{"formula": "InAlSe3", "sg": "No. 9", "xc": "LDA", "volume [Å³/atom]": 25.7}
{"formula": "AgYSn2", "sg": "No. 123", "xc": "LDA", "energy of formation [eV/atom]": -0.53}
{"formula": "Ba2TiTaO6", "sg": "No. 123", "xc": "LDA", "computed band gap [eV]": 0.00}
{"formula": "MgTl2SeSTe2", "sg": "No. 1", "xc": "MACE-MPA-0 (machine-learned potential)", "remark": "without LO-TO splitting", "top optical phonon [cm-1]": 268}
{"formula": "Sr2SH2", "sg": "No. 139", "xc": "LDA", "remark": "doubtful", "hole mass (harmonic mean over directions) [m_e]": 1.353}
{"formula": "CaCdF4", "sg": "No. 141", "case": "constrained to the CaZnF4 lattice", "xc": "HSE06", "computed smallest direct gap [eV]": 6.684}
{"formula": "Sc3Ga", "sg": "No. 221", "xc": "HSE06", "density of states within about 0.2 eV of the Fermi level [states/eV per atom]": 1.261, "mean Fermi velocity [10⁵ m/s]": 2.915, "shear modulus (Hill average) [GPa]": 33.68, "Young's modulus (Hill average) [GPa]": 86.48, "elastic constant C11 [GPa]": 99.81, "elastic constant C12 [GPa]": 50.05}
{"formula": "Ga3AlP3Sb", "sg": "No. 38", "xc": "AK13", "mean electron mass [m_e]": 0.27}
{"formula": "TiTaGe", "sg": "No. 139", "xc": "PBEsol", "resistivity times mean free path, ρλ (in the basal plane) [10⁻¹⁶ Ω m²]": 12.88, "resistivity times mean free path, ρλ (along c) [10⁻¹⁶ Ω m²]": 15.59, "Poisson's ratio (Hill average)": 0.385}
{"formula": "RbK2NaBr4", "sg": "No. 10", "xc": "HSE06", "lowest optical phonon at the zone centre (negative if imaginary) [cm⁻¹]": 38.07}
{"formula": "MgInAlSe4", "sg": "No. 82", "xc": "BLYP", "energy of formation [eV/atom]": -1.07}
{"formula": "YCo2Ni2Sn", "sg": "No. 65", "xc": "rVV10", "net moment [μB/atom]": 0.33}
{"formula": "SrBi2HfO6", "sg": "R3", "case": "at 3 GPa", "xc": "HSE06", "computed band gap [eV]": 4.22}
{"formula": "NaBiS2", "sg": "No. 141", "xc": "PBEsol", "energy of formation [eV/atom]": -0.77}
{"formula": "NiPtAu8", "sg": "No. 83", "xc": "PBEsol", "transverse speed of sound in a polycrystal [km/s]": 1.322, "elastic Debye temperature [K]": 176.8}
{"formula": "HgAs2", "sg": "No. 164", "xc": "PBEsol", "lowest optical phonon at the zone centre (negative if imaginary) [cm⁻¹]": 60.32}